Compound & Space group & System & Theory & Remark & Result \\
\hline
Nb3MoRu2 & P4/mmm & - & BLYP+SOC & doubtful & D(E) averaged from about 0.2 eV below to about 0.2 eV above EF 0.848 states/eV per atom \\
gamma-TiCu & - & -2.4% isotropic strain within the (100) plane & optB88-vdW & - & D(E) averaged from about 0.2 eV below to about 0.2 eV above EF 0.622 states/eV per atom; Fermi velocity averaged over the Fermi surface 3.792 10⁵ m/s; elastic strain energy 9.324 meV per atom; ⟨σ∥⟩ (tension positive) -4.253 GPa \\
BaPdTe2 & I-4m2 & - & SCAN+rVV10 & - & D(E) averaged from about 0.2 eV below to about 0.2 eV above EF 0.376 states/eV per atom; Fermi velocity averaged over the Fermi surface 4.848 10⁵ m/s \\
WRh & Pmma & - & r2SCAN meta-GGA & - & D(E) averaged from about 0.2 eV below to about 0.2 eV above EF 0.722 states/eV per atom; Fermi velocity averaged over the Fermi surface 5.163 10⁵ m/s; Drude plasma energy ħω_p averaged over directions 6.797 eV; orientation-averaged ρλ product 6.790 10⁻¹⁶ Ω m² \\
MoAu6Al & P4/mmm & - & HISS & not the ground state & D(E) averaged from about 0.2 eV below to about 0.2 eV above EF 0.344 states/eV per atom; degree of spin polarisation around EF -6.18 %; max. atomic spin moment ms 3.355 Bohr magnetons \\
Ca2RhNiGe2 & P-4m2 & - & AM05 & - & D(E) averaged from about 0.2 eV below to about 0.2 eV above EF 0.886 states/eV per atom \\
BaRuAs & P4/nmm & +2% biaxial strain in the (001) plane & r2SCAN meta-GGA & - & D(E) averaged from about 0.2 eV below to about 0.2 eV above EF 0.603 states/eV per atom; elastic strain energy 8.995 meV per atom; ⟨σ∥⟩ (tension positive) 2.453 GPa \\
Ba3InO & Pm-3m & +3% isotropic strain within the (001) plane & DFT (PBEsol) & - & D(E) averaged from about 0.2 eV below to about 0.2 eV above EF 0.892 states/eV per atom; Drude plasma energy ħω_p averaged over directions 3.016 eV; basal-plane Drude plasma energy ħω_p 2.971 eV; Drude plasma energy ħω_p along the c axis 3.102 eV; orientation-averaged ρλ product 19.30 10⁻¹⁶ Ω m²; ρ0λ within the basal plane 20.05 10⁻¹⁶ Ω m² \\